DFT results

Formula	Symmetry	Theory	Formation energy [eV per atom]
AlBSF4	#2	r2SCAN+rVV10	-2.88